Calculated properties

| Crystal | Space group | Case | Functional | Remark | Result |
|---|---|---|---|---|---|
| amorphous indium-zinc oxide (5:1 In:Zn) | - | O atom (bonded to 3 In; 3.63 Å from the defect) at an O vacancy (charge 0; the missing O was bonded to 3 In; nearest metals In at 1.8 Å, In at 1.9 Å, In at 2.2 Å, Zn at 3.4 Å and Zn at 3.5 Å) | DFT (r2SCAN) | not checked against measurements; a learned potential made the glass; it may ionize in a larger cell; includes a lasting rearrangement of the glass; with the core hole its sign may differ | initial-state contribution to the O 1s binding energy shift from the average over O atoms in the defect-free film -0.17 eV; defect-induced initial-state shift in the O 1s binding energy of the same atom -0.11 eV |
| diffusion of the pair of substitutional Zr and a vacancy on Al sites along the Σ3 (112)[1-10] symmetric tilt grain boundary in L12 Al3Sc | - | - | RPBE | not checked against measurements | migration energy along [1$\bar{1}$0] 2.52 eV; migration energy along [11$\bar{1}$] 2.46 eV; lowest activation energy for migration along the boundary minus that in the bulk 1.44 eV; migration barrier in the easiest direction minus the bulk's, plus the segregation energy -0.54 eV |
| (101) surface of α-cristobalite SiO$_2$ with 4.9 Q³ silanols per nm² | - | reaction Ga-O-H* + LaCp3 → Ga-O-La(C5H5)2* + CpH (next cycle's ligand exchange; following O-H* + GaMe3 → O-GaMe2* + CH4 and then O-GaMe2* + H2O → O-GaMe(OH)* + CH4 and then O-GaMe(OH)* + H2O → O-Ga(OH)2* + CH4; the grafted Ga is bonded to one O and one OH of the surface), lateral cell size 1.63 nm² | RPBE//r2SCAN+rVV10 | not checked against measurements; the reference surface relaxed to a lower form; the starting fragment isn't quite the equation's | E(pre-reaction complex) − E(surface) − E(gas-phase reactant) -0.09 eV; final-state energy with the by-product desorbed, referenced to the isolated reactants -0.42 eV; energy of the adsorbed products relative to the separated reactants, prior to desorption -0.15 eV; volatile by-product desorption energy -0.27 eV |
| InAl$_7$N$_8$ | Cm | scandium substitutional on indium, ordered alloy, Δμ_Sc = -4.17 eV and Δμ_In = 0 eV relative to the elemental phases | r2SCAN with HSE06 band edges | not checked against measurements | energy of formation for net charge 0 with the electron chemical potential at the VBM 0.65 eV; formation energy for E$_F$ in the middle of the band gap 0.65 eV |
| Cu (copper) | Fm$\bar{3}$m | rhodium diffusing by the vacancy mechanism, substitutional on the Cu site, paired with V_Cu | PBEsol on r2SCAN geometries | the same calculation in r2SCAN missed its lab check on differences between solutes | diffusion activation energy at the equilibrium vacancy concentration 2.55 eV; Q at fixed vacancy concentration 1.30 eV |
| otherwise H-terminated InN(0001) | - | reaction C2H5* + H* → C2H6(g) (recombinative desorption) at two neighbouring top atoms (In-C2H5 and In-H), H on 3 of every 4 surface atoms, 1.30 nm² slab cell | r2SCAN+rVV10 | - | transition-state interatomic distance of the C–H bond made in the reaction 1.57 angstrom; TS bond length of the In–C bond that is cleaved 2.40 angstrom; TS bond length of the In–H bond that is cleaved 1.97 angstrom; lower bound on the imaginary vibrational wavenumber of the transition state 1298 1/cm |
| MoHF$_4$···SiF(CH$_3$)$_3$ product complex formed by gas-phase ligand exchange between MoF$_5$ and SiH(CH$_3$)$_3$ | - | spin multiplicity 2 | PBE0-D3(BJ)//ωB97X-D3(BJ) | not checked against measurements | relative enthalpy ΔH at 298 K (isolated reactants taken as zero) -88.6 kJ/mol |
| Ru (ruthenium metal) | Fm$\bar{3}$m | uniaxial tension along [111] superimposed on a constant hydrostatic pressure of 4 GPa, other stress components relaxed, stress and strain relative to the hydrostatic state | DFT (r2SCAN) | past the first instability in r2SCAN | lowest normal-mode frequency of a small supercell at tensile strain ε = 5% (centre-of-mass translations omitted, negative for an unstable mode) -1.94 THz; lowest normal-mode frequency of a small supercell at tensile strain ε = 10% (centre-of-mass translations omitted, negative for an unstable mode) -4.30 THz; lowest normal-mode frequency of a small supercell at tensile strain ε = 15% (centre-of-mass translations omitted, negative for an unstable mode) -5.32 THz |
| Y atom inserted into amorphous Mo$_2$C | - | seeded in the largest open-volume sites and relaxed, site-averaged | PBEsol on r2SCAN geometries | not checked against measurements; a learned potential made the glass | formation energy in the Y-rich limit (bulk Y reference) 0.85 eV |
| unmodified α-Al$_2$O$_3$(0001) surface | - | ligand transfer O* + PCl3 → O-PCl2* + Cl*, which hands Cl to a top Al atom (originally bonded to 3 O), A = 1.37 nm² per surface cell | rev-vdW-DF2//r2SCAN+rVV10 | not checked against measurements | energy change of reaction from isolated reactants to product, best site found -1.79 eV |
| InGaZnO$_4$ (amorphous, quench rate = 270 K/ps) | - | O atom (bonded to 1 In and 2 Ga; 3.25 Å from the defect) at an O vacancy with one H 2.7 Å away (charge -1; as H on metal; the missing O was bonded to 1 In, 1 Ga and 1 Zn; the metals nearest to the vacant site are In at 1.3 Å, Ga at 1.6 Å, Zn at 2.7 Å, In at 3.1 Å and Ga at 3.4 Å) | HSE06 on r2SCAN geometries | such values missed their lab check; a learned potential made the glass; metals trap two of the electrons, and in HSE06 such forms are almost never as stable as charge +1 | oxygen-17 quadrupolar coupling C_Q 5.59 MHz |
| excess chlorine atom in a-TiSi | - | mean of the model structures | r2SCAN on a learned potential's geometries | one hop may have a higher saddle; an unconverged hop may be higher; a learned potential made the glass | mean jump distance along the easiest infinite diffusion path 1.1 angstrom |